Calculated properties

DD-r2SCAN predicts that B on Mg's site next to Li on Mg's site in MgO (space group Fm-3m) (in its lowest form at each charge) (remark: not checked against measurements) has a lowest eigenvalue of the elastic dipole tensor in charge state 0 (positive for lattice expansion) of -3.4 eV, a median of the three elastic dipole tensor eigenvalues for the defect with charge 0 (positive when the crystal tends to expand) of -1.2 eV and a highest principal component of the elastic dipole tensor, P_max (charge state 0, positive for expansion of the host) of 5.7 eV.
ωB97M-V/SMD//B3LYP-D4 gives the aqueous cleavage of the Si-Sb bond of SiH2(OH)-SbH2 (a cluster model of antimony-doped silicon) by OH⁻ with N(CH3)4⁺ (3 further explicit waters, etchant at 1 mol/L, its parts already together, direct path with no adduct) (remark: this method missed its lab check) an electronic part (gas phase) of the Gibbs activation barrier at 25 °C of 43.2 kJ mol⁻¹, a continuum solvation component of the Gibbs free energy barrier at 25 °C of 14.8 kJ mol⁻¹, a contribution of the zero-point energy change to the free energy of activation at 25 °C of -5.6 kJ mol⁻¹, a thermal enthalpy contribution to the Gibbs free energy of activation at 25 °C of -4.3 kJ mol⁻¹ and an entropic contribution (−TΔS‡) to the Gibbs free energy of activation at 25 °C of 8.7 kJ mol⁻¹.
LAK + Landauer transport predicts that the symmetric [1-10] tilt boundary Σ19 (116) with Zn solute in its core in body-centred cubic Mo (substituting for Mo, 3.27 solute atoms per nm²) (remark: the same calculation in r2SCAN missed its lab check on pure metals' clean boundaries; the solute changed the boundary's structure; may not be converged; the boundary changed form in its last relaxation) has a solute contribution to the specific grain boundary resistance of -0.078 fΩ m², a RA of 0.819 fΩ m², a mean reflection coefficient for electrons of 49.5 % and a Landauer–Büttiker conductance per unit area of 0.6040 ×10¹⁵ S/m².
r2SCAN+rVV10 gives a shorted capacitor of polar (Pca21) ZrO2 (111) between Ru(0001) electrodes (6 cation planes thick, hcp Ru strained to fit the film, abrupt single-domain model, polarization counted from cubic fluorite, with 1/2 O added for each outermost cation at its top interface, polarized away from the top interface, at the interface that the polarization points toward) (remark: not checked against measurements) an areal density of contacts between oxygen in the film and ruthenium in the electrode of 6.6 per nm², a shortest distance from a film oxygen atom to an electrode ruthenium atom of 2.04 Å, an average length of interfacial contacts between O atoms of the film and Ru atoms of the electrode of 2.08 Å, an areal density of contacts between zirconium in the film and ruthenium in the electrode of 30.6 per nm², a shortest distance from a film zirconium atom to an electrode ruthenium atom of 2.99 Å and an average length of interfacial contacts between Zr atoms of the film and Ru atoms of the electrode of 3.38 Å.
r2SCAN+rVV10 gives monoclinic (P21/c) ZrO2 with Al on 3.12% of the cation sites and H on 1.56% of the anion sites (stress-free, one quasi-random Zr31AlO63H cell) a cell angle beta of 99.3 degrees and a cell volume normalised by the number of cation sites of 35.00 Å3.
TASK on r2SCAN geometries gives c-Si (Fd-3m) containing 1.5×10²¹ Zn atoms per cm³ on lattice sites (3.12 at.%) (periodic array of neutral dopants, at the undoped r2SCAN lattice, no spin-orbit coupling) (remark: not checked against measurements) a number of valence-band holes per acceptor of 2.
r2SCAN gives Hf replacing Ni (Hf_Ni) in Ni3Si (space group Pm-3m, cubic) (rich limits set by the pure elements or spontaneous vacancies, ignoring other compounds) (remark: not checked against measurements) a Hf impurity formation energy in the Ni-rich limit, referenced to bulk Hf of 0.78 eV and a Hf impurity formation energy in the Si-rich limit, referenced to bulk Hf of 0.20 eV.
r2SCAN gives a regular O atom near the interface of Al2O3 on cation-terminated In0.5Ga0.5As(001) (1.5 Å into the amorphous Al2O3 from interface 2, the lower cation-terminated (001) face of In0.5Ga0.5As against Al2O3, total charge +1, reaction: H in a bond of the channel → H on the interface's O) (remark: one path at one site in one model; the bonds that change differ from those named; the products have a lower arrangement; only H's modes are counted; not checked against measurements) a zero-point energy of the transition state minus that of the reactant state, with hydrogen of -0.064 eV, a ZPE correction to Ea,fwd with D in place of H of -0.045 eV, a ΔZPE of the reverse barrier with hydrogen of -0.200 eV, a zero-point energy correction to the reverse barrier for deuterium of -0.141 eV, a ZPE correction to the reaction energy (H) of 0.136 eV and a zero-point vibrational energy (ZPVE) correction to the energy of reaction, deuterium case of 0.096 eV.
HSE06 gives Rh on Ga's site in β-Ga2O3 (space group C2/m) (on the Ga site with 6 O neighbours at a mean 2.00 Å, net spin 2 μB at charge +2 and 1 μB at charge +1) (remark: such energies were too low in their lab check) a vertical emission energy for radiative electron capture at charge state +2 of 3.16 eV.
r2SCAN ΔSCF on r2SCAN+rVV10 geometries predicts that a surface O atom (bonded to 3 Ru, and to In of the adsorbate; 0.1 Å above the adsorbate-free surface's top heavy atom) beside the adsorbed product of the step InMe3 → InMe2* + Me* on Ru(0001), with a quarter layer of O in hcp hollows (2×2) (coverage 0.99 per nm²) (remark: its lab check passed, but had no case like this; the product may have lower forms) has an EB(O 1s) (EF = 0, calibrated to one experimental line) of 530.65 eV.
HSE06 on r2SCAN geometries predicts that an O atom (bonded to 1 Ga and 3 Zn at 1.88 to 2.05 Å) in amorphous In-Ga-Zn-O (In:Ga:Zn = 1:1:4) (defect-free, quenched sample 6) (remark: such values missed their lab check; a learned potential made the glass) has an oxygen-17 quadrupolar coupling C_Q of 2.79 MHz.
RPBE predicts that a regular Hf-O bond near the interface of orthorhombic HfO2(100) on amorphous SiO2 (0.6 Å into the orthorhombic HfO2 from interface 1, total charge 0, reaction: Hf-O + H2O → Hf-OH + H-O) (remark: one path at one site in one model; a route with other bond changes is lower; not checked against measurements) has an energy at the top of the minimum-energy path relative to the unreacted neutral site and isolated H2O of 1.14 eV.
transition-state theory on r2SCAN+rVV10 gives the reaction Si-O + NH3 → Si-NH2 + H-O of one molecule with one Si-O bond in amorphous Zn2SiO4 (at one 1.65 Å bond picked for a low product, with the attacked Si bonded to 4 O, and the leaving O to 1 Si and 2 Zn at angles of 119° and 123° to the bond) (remark: not checked against measurements; a learned potential made the glass; other bonds change too; the search is unsure in glasses with a metal; includes the molecule's move from another atom, where it may react more easily; rough, as the saddle's unstable mode wasn't resolved; no tunnelling or back reaction) a decadic logarithm of the rate coefficient in s⁻¹ for a molecule in the site neighbouring the bond at 400 °C of 10.9 and a decadic logarithm of the rate coefficient in s⁻¹ for a molecule in the site neighbouring the bond at 900 °C of 11.9.
rev-vdW-DF2 predicts that atomic O adsorbed on ferromagnetic Ni(111) (the most weakly bound atom of an adsorbed layer of 4.2 O atoms/nm² (2 per cell), with the others left on the surface, most stable site) has a height h of O above the top atoms of the bare surface of 1.17 Å, a d_min(O–Ni) of 1.83 Å, a distance from O to its nearest O neighbor in the adlayer of 4.28 Å, a Bader charge of the oxygen atom of -0.80 e and a change in the total magnetic moment of the slab of -0.8 μB.
LAK on r2SCAN geometries gives an O atom (bonded to 2 In and 2 Zn; 3.74 Å from the defect) at an O vacancy with one H 3.8 Å away (charge -1; as H on metal; the missing O was bonded to 1 Ga and 2 Zn; the metals nearest to the vacant site are In at 1.6 Å, In at 1.8 Å, Zn at 1.9 Å, Zn at 3.5 Å and In at 3.6 Å) in amorphous In-Ga-Zn-O (In:Ga:Zn = 5:1:3) (remark: such values missed their lab check; a learned potential made the glass; it may ionize in a larger cell; metals trap two of the electrons, and in HSE06 such forms are almost never as stable as charge +1) an oxygen-17 quadrupolar coupling C_Q of -1.62 MHz.
r2SCAN predicts that Os (space group P63/mmc, hexagonal) (in shear on (0001) along [1-100], other stresses relaxed) has a shortest interatomic distance d(Os–Os) at the highest stress for pairs that were neighbours before straining of 2.57 Å and a maximum Os-Os distance at maximum stress among pairs that are neighbors at zero strain of 2.92 Å.
RPBE ΔSCF on r2SCAN+rVV10 geometries predicts that an N atom (bonded to H and 2 C, and to Rh of the surface) of intact adsorbed HNEt2 on pristine rhodium (111) substrate (coverage 1.01 per nm²) (remark: its lab check passed, but had no case like this) has an EB(N 1s) (EF = 0, calibrated to one experimental line) of 399.65 eV.
transition-state theory with Eckart tunneling on ωB97M-V//ωB97X-D3(BJ) gives the bimolecular oxidative-addition reaction between Mo(C6H6)(CO)2(g) and SiH2Cl2(g) producing Mo(SiH2Cl)(C6H6)Cl(CO)2(g) (remark: this method missed its lab check on rates; part of the path wasn't followed, so the barrier may be higher; overstated, as the saddle lies below the reactants; may be far slower at low pressure) a log10 of the high-pressure-limit rate constant (cm³ molecule⁻¹ s⁻¹) at 100 °C of -9.8, a log10 of the high-pressure-limit rate constant (cm³ molecule⁻¹ s⁻¹) at 200 °C of -10.7, a log10 of the high-pressure-limit rate constant (cm³ molecule⁻¹ s⁻¹) at 300 °C of -11.6 and a log10 of the high-pressure-limit rate constant (cm³ molecule⁻¹ s⁻¹) at 400 °C of -12.1.
HSE06 on r2SCAN geometries gives interstitially incorporated Mo in amorphous Zr2Al2O7 (charge +6, Fermi level at mid-gap, mean over cells' lowest sites) (remark: not checked against measurements; a learned potential made the glass) an E_sol vs. isolated Mo atom of -2.79 eV.
HSE06 predicts that a Hf–Zn defect pair (Hf_In–Zn_In) in bixbyite In2O3 (charge +1, spin 1/2, on the In site with 6 O at a mean 2.19 Å and the In site with 6 O at a mean 2.19 Å, about C1 symmetry, nucleus: Zn with 6 O at 2.06 to 2.31 Å, part of the defect, 2.08 Å from the atom with the most spin) (remark: a lower, rearranged state exists; the isotropic part lacks core polarization) has an isotropic hyperfine coupling constant of ⁶⁷Zn of -55.1 MHz and a b(⁶⁷Zn) (hyperfine convention A∥ = a + 2b) of -3.64 MHz.
r2SCAN+rVV10 gives the band of the bend of SiH bonded to two Si and Sn (the higher in wavenumber of 2 such; one mode per cell) at the reacting site before the step H* + H* → H2(g) (at the two atoms of one dimer (Si-H and Sn-H)) on otherwise bare Si(001)-2×1 (2.4 nm² cell) a harmonic frequency ω of 623 1/cm and a harmonic wavenumber after deuteration (H → D) of 464 1/cm.
r2SCAN on r2SCAN+rVV10 geometries predicts that the reaction Hf-N + H2 → Hf-H + H-N of one molecule with one Hf-N bond in amorphous Hf2Si2O5N2 (at one 2.41 Å bond picked as typical, with the attacked Hf bonded to 5 O and 3 N, and the leaving N to 2 Si and 2 Hf at angles of 90°, 97° and 129° to the bond) (remark: barely checked against measurements; a learned potential made the glass; other bonds change too; probably about 0.2 eV too low, to judge by coupled cluster on molecules; the search is unsure in glasses with a metal; the attacked bond doesn't fully break; the product is barely a minimum) has a transition-state energy relative to the gas-phase molecule and pristine glass of 2.51 eV and an activation energy Ea from the lowest-energy pre-reaction state at the bond of 1.93 eV.
DD-PBE0 on r2SCAN geometries predicts that an extra Ni atom in amorphous Nb2O5 (charge 0, mean over cells) (remark: not checked against measurements; a learned potential made the glass; charge or spin leaves the guest in some cells; an electronic state is unsure) has an effective migration barrier over 10 Å, measured from the lowest site of 1.15 eV.
HSE06 on r2SCAN geometries gives a Ga atom (bonded to 4 O at 1.81 to 1.92 Å) in amorphous In-Ga-Zn-O (In:Ga:Zn = 1:2:1) (defect-free, quenched sample 7) (remark: such values missed their lab check; a learned potential made the glass; the sign means little, as η is near 1) a ⁷¹Ga quadrupole coupling constant (C_Q) of -18.0 MHz.
r2SCAN on r2SCAN+rVV10 geometries gives an Al atom (bonded to O and 2 C) of intact adsorbed AlMe2(OiPr) on pristine aluminum (111) substrate (coverage 0.91 per nm²) an Al Bader charge (ground state) of 2.08 e, an atoms-in-molecules (AIM) charge on Al with the core vacancy present and its charge counted of 1.47 e and a gain in QTAIM electron population of the adsorbate due to the core hole (exaggerates the charge transfer) of 1.23.
CCSD(T)//ωB97X-D3(BJ) predicts that the gas-phase ion-pair formation e⁻ + AsCl2(NEt2) → AsCl(NEt2)⁺ + Cl⁻ + e⁻ (remark: not checked against measurements) has a minimum energy thermochemically required for the reaction at 0 K of 6.34 eV.
r2SCAN-D4//ωB97X-D3(BJ) predicts that the gas-phase dissociation CrCp(CO)(NO) → CrCp(CO) + NO (remark: not checked against measurements) has a bond strength (BDE, 0 K) of 2.45 eV.
r2SCAN+rVV10 gives a surface Si atom (bonded to O and 2 C, and to O of the adsorbate; 1.5 Å below the adsorbate-free surface's top heavy atom) beside reacted acetone (turned into C4H9O (with CH3 from the slab, on Si)) on amorphous SiO2 (OSiMe3: 2.1 nm⁻², OH: 2.1 nm⁻²) (coverage 0.69 per nm²) (remark: one small patch, and a learned potential made the glass; the surface is metastable, as it has a lower form; other products may be lower) an interatomic distance between bonded Si and O atoms of 1.65 Å, a distance from Si to its nearest bonded C neighbour of 1.84 Å, a d_max(Si–C) of 1.86 Å and a length of the Si-O bond to the adsorbed species of 1.63 Å.
PBE0-D3(BJ) on r2SCAN+rVV10 geometries gives the reaction Ca-O + H2 → Ca-H + H-O of one molecule with one Ca-O bond in glassy CaMgSi2O6 (at one 2.33 Å bond picked as typical, with the attacked Ca bonded to 8 O, and the leaving O to 1 Si, 1 Mg and 2 Ca at angles of 84°, 91° and 140° to the bond) (remark: barely checked against measurements; a learned potential made the glass; other bonds change too; probably about 0.2 eV too low, to judge by coupled cluster on molecules; the search is unsure in glasses with a metal) a transition-state energy relative to the gas-phase molecule and pristine glass of 1.99 eV.
r2SCAN-D4/SMD//B3LYP-D4 predicts that Zn-O bond cleavage in Zn(OH)(H2O)2-OIn(OH)2(H2O) (a cluster model for In, Ga, Zn or Sn oxides such as IGZO or ITO) by aqueous H3PO4 (3 further explicit waters, etchant at 1 mol/L, a path on which the metal first binds the new group) (remark: this method missed its lab check; includes the metal's uptake of water; the metal may hold too few waters; forms with a further bridge, which can be much lower, were left out) has a Gibbs free energy of the reactant complex relative to the separated reactants at 25 °C of -83.9 kJ mol⁻¹, a first transition-state free energy referenced to the reactants at infinite separation (zinc–oxygen bond formation, 25 °C) of -74.4 kJ mol⁻¹, a Gibbs energy with respect to the infinitely separated reactants of the intermediate with the bond intact and a new group other than water coordinated to the metal at 25 °C of -94.9 kJ mol⁻¹ and a ΔG(TS2, Zn–O cleavage + H transfer) vs. separated reactants at 25 °C of -65.1 kJ mol⁻¹.
DD-r2SCAN gives a Ca–vacancy defect pair (Ca_Al–V_N) in wurtzite AlN (in its lowest form at each charge) (remark: not checked against measurements) a relaxation volume in charge state +2 with the Fermi level at the valence band maximum of 12.9 Å3, a relaxation volume ΔV_rel of the +2 charge state, Fermi energy at the conduction band edge of 26.9 Å3, a sensitivity of the defect formation energy to biaxial tensile strain in the (001) plane, charge state +2, electron chemical potential at the VBM of -143 meV/%, a dE_f/dε for uniaxial stress ∥ [100] (ε > 0 in tension, q = +2, EF = E_VBM, min. over orientations) of -53 meV/% and a formation energy change per unit tensile strain under [100] uniaxial stress, highest value over orientations, q = +2, EF at the valence band maximum of -50 meV/%.
r2SCAN+rVV10 predicts that a Nb monomer at a close-packed step on Cu(100) (remark: this method missed its lab check on metal adatoms; functionals disagree on its spin; one such structure, met by chance) has an adsorption energy relative to the gas-phase atom after incorporation into or restructuring of the surface of -4.741 eV.